Computed values

- amorphous InGaZnO4, Zn atom (bonded to 4 O at 1.94 to 2.07 Å), defect-free, quenched sample 5: r²SCAN (remark: such values missed their lab check; a learned potential made the glass) C_Q(⁶⁷Zn) 18.9 MHz, ηQ 0.75
- amorphous SiO2 with 4.1 × 10¹⁴ Si-CH3 groups/cm², etch step (*O)2Si(CH3)2 + H2O(g) → (*O)Si(CH3)2(OH) + *OH (H2O breaking the Si-O back bond), at the Si atom initially bonded to two O (1.64, 1.65 Å) and two C (1.84, 1.85 Å), 1.64 Å bond cleaved, 1.45 nm² surface cell: r2SCAN+rVV10 (remark: one patch of a glass that a learned potential made; one site of one small amorphous model) barrier ZPE correction (referenced to the adsorbed initial state) -0.05 eV, ZPE correction to ETS (referenced to the separated reactants) 0.01 eV, vibrational zero-point correction to ΔE_ads of the unreacted molecule 0.07 eV
- non-crystalline In–Ga–Zn oxide with [In]:[Ga]:[Zn] = 10:1:1, In atom (bonded to 5 O; 3.22 Å from the defect) at an O vacancy holding one H (charge -1; as H on metal; the missing O was bonded to 4 In; nearest metals In at 2.2 Å, In at 2.4 Å, In at 2.5 Å, In at 2.6 Å and In at 2.6 Å): r²SCAN (remark: such values missed their lab check, which had only other elements; a learned potential made the glass; it may ionize in a larger cell; metals trap two of the electrons, and in HSE06 such forms are almost never as stable as charge +1) ¹¹⁵In nuclear quadrupole coupling constant (C_Q) 376 MHz, ηQ 0.20
- the reaction Al(CH3)3F* → Al(CH3)3* + F* on Ru(0001): rev-vdW-DF2 (remark: this method puts whole depositions too far uphill; a bond is so stretched that an adsorbate may be little more than its pieces; a pose with a barely broken bond is lower) energy change of the surface reaction, each species adsorbed on its own 1.46 eV
- non-crystalline In–Ga–Zn oxide with [In]:[Ga]:[Zn] = 1:3:6, In atom (with a share of the trapped electrons; neighbours O at 2.09, 2.20, 2.20 and 2.26 Å; nearest metal Zn at 2.61 Å; 4.48 Å from the defect) at interstitial H (charge -1; as a hydroxyl; nearest metals Zn at 2.4 Å, Zn at 2.4 Å, Zn at 2.6 Å, Ga at 2.7 Å and Ga at 2.8 Å): LAK ΔSCF on r2SCAN geometries (remark: not checked against measurements; a learned potential made the glass; metals trap two of the electrons, and in HSE06 such forms are almost never as stable as charge +1; includes a lasting rearrangement of the glass; without the cell's charged background, about 0.2 eV higher per unit of positive charge) indium 3d core-level binding energy minus its mean value in the film without defects -0.23 eV
- reaction Ni(Cp)* + H* → Ni* + CpH* on Ni(111): harmonic transition-state theory on optB88-vdW//rev-vdW-DF2 (remark: the same calculation in rev-vdW-DF2 missed its lab check on barriers; a lower path, on which other bonds change too, may exist; only an estimate, as no saddle converged) log10 k_fwd (s⁻¹ per site, unit coverages) at 200 °C -2.1, log10 k_fwd (s⁻¹ per site, unit coverages) at 300 °C 0.4, log10 k_fwd (s⁻¹ per site, unit coverages) at 400 °C 2.1, lg(k_rev/s⁻¹) at 300 °C, site-normalised, unit coverages 8.4
- gaseous Ge(hmds), name: (bis(trimethylsilyl)amido)germanium: ωB97X-D3(BJ) zero-point energy 6.278 eV
- a-Ta2O5 with an OH site density of 4.7 sites/nm², reaction O-H* + Hf(NMe2)4 → O-Hf(NMe2)3* + HNMe2 (Hf(NMe2)4 = tetrakis(dimethylamido)hafnium) at a full inhibitor layer of butanethiol (bound by BuSH + OH* → C4H9S* + H2O; 3.1 per nm²), less one molecule per cell,, 1.27 nm² supercell: HSE06-D3(BJ)//r2SCAN+rVV10 (remark: not checked against measurements; one patch of a glass that a learned potential made; other bonds change too; the slab has a lower form) reaction energy from the separated reactants to the adsorbed products -3.56 eV, overall reaction energy, separated reactants to separated products -1.81 eV
- a single Ta adatom on Cu(110): transition-state theory on r2SCAN+rVV10 (remark: this method missed its lab check on barriers; the adatom is metastable, as it's lower once it enters or rearranges the surface; the prefactor is assumed, and may be tenfold off) exchange frequency per pathway with a surface atom at 25 °C 2.9e+10 s⁻¹, exchange frequency per pathway with a surface atom at 100 °C 7.6e+10 s⁻¹
- a-HfO2 with an OH site density of 6.7 sites/nm², reaction O-H* + Hf(NMe2)4 → O-Hf(NMe2)3* + HNMe2 (Hf(NMe2)4 = tetrakis(dimethylamido)hafnium) at a full inhibitor layer of butylamine (bound by BuNH2 + OH* → C4H10N* + H2O; 4.2 per nm²), less one molecule per cell,, 1.19 nm² supercell: optB88-vdW//r2SCAN+rVV10 (remark: not checked against measurements; from a constrained structure, not a true saddle; one patch of a glass that a learned potential made; the top may be a constrained point on the way into the layer) apparent barrier (transition state vs. separated reactants) -0.62 eV, ΔETS, inhibited minus uninhibited surface, each at its best site 1.39 eV
- gaseous CuCp(C2Me2), name: (2-butyne)(cyclopentadienyl)copper: ωB97M-V without VV10//ωB97X-D3(BJ) μ_tot 3.84 D
- hydrolysis of the Ge–Si bond in the SiGe cluster model GeH3-SiH3 by H2O in aqueous solution, extra explicit H2O: 3, medium: pure water, mechanism: direct with no adduct: PBE0-D3(BJ)/SMD//B3LYP-D4 (remark: this method missed its lab check; ωB97M-V's barriers for Ge and SiGe are far above those from measured etch rates) Δ‡G at 25 °C (greatest increase from the reactants or any preceding local minimum) 194.1 kJ mol⁻¹, per-bond log10 TST rate (rate in s⁻¹) in water alone at T = 25 °C -21.2
- Ga-Zn-O in the amorphous phase (Ga:Zn at. ratio 2:1), H atom (of a hydroxyl; nearest O at 1.000 and 1.75 Å; its O has Ga at 1.95 Å (which has 5 O), Zn at 2.10 Å (4 O), Zn at 2.10 Å (5 O)) at interstitial H (charge +1; as a hydroxyl; nearest metals Ga at 2.4 Å, Zn at 2.5 Å, Zn at 2.5 Å, Ga at 2.7 Å and Ga at 2.8 Å): LAK on r2SCAN geometries (remark: such values missed their lab check, which had only other elements; a learned potential made the glass) ²H quadrupolar coupling constant (C_Q) 0.191 MHz, ηQ 0.05
- the gas-phase reaction ZrCl4(NMe3) → ZrCl4 + NMe3: a collision-limit estimate on ωB97M-V//PBE0-D3(BJ) (remark: not checked against measurements) maximum possible log10 k∞ at 200 °C, k∞ in s⁻¹ 7.4, maximum possible log10 k∞ at 300 °C, k∞ in s⁻¹ 9.4, maximum possible log10 k∞ at 400 °C, k∞ in s⁻¹ 10.7
- dissociative (e,2e) ionization of gas-phase CH3CHF2 to CH3⁺ and neutral CHF2, parent molecule: 1,1-difluoroethane: ωB97M-V//ωB97X-D3(BJ) 0 K thermochemical limit for the reaction 13.88 eV
- bond scission of adsorbed CH2NH that gives CH2N* and H* on rhodium (111): r2SCAN+rVV10//rev-vdW-DF2 (remark: not checked against measurements; the slab's lower magnetic state isn't used) energy change of the surface reaction, each species adsorbed on its own -0.28 eV